Computed values

GGA-PBEsol run on CoNi9Pt2 (space group P4/mmm), keeping the Mn2CoNi9 lattice finished: density of states within about 0.4 eV of the Fermi level = 1.402 states/eV per atom, spin polarisation near the Fermi level = -52.60 %, largest spin moment on one atom = 1.741 μB
r²SCAN run on AsC2SnTa4 (space group P-6m2) finished: elastic constant C33 = 315.0 GPa, elastic constant C44 = 131.2 GPa, Poisson's ratio (Hill average) = 0.290, longitudinal speed of sound in a polycrystal = 5.056 km/s, transverse speed of sound in a polycrystal = 2.748 km/s, elastic Debye temperature = 370.3 K
SCAN+rVV10 run on CsSe2Sm (space group R-3m) finished: formation energy = -1.9 eV/atom
HLE17 run on Pb2SSnSrTe3 (space group Pm), +2% axial strain along [100] at fixed cross-section finished: electron effective mass = 0.39 m_e
r²SCAN run on Co6Nb7 (space group R-3m) finished: formation energy = -0.1 eV/atom
r2SCAN+SOC run on AlCaLaSn (space group Amm2) finished: density of states within about 0.2 eV of the Fermi level = 0.509 states/eV per atom, mean Fermi velocity = 3.235 10⁵ m/s
HSE run on MgSe5Sr4 (space group I4/mmm), keeping the Sr4MgS5 lattice finished: calculated band gap = 2.6 eV
AM05 run on post-aragonite calcium carbonate (remark: doubtful) finished: electron effective mass = 1.96 m_e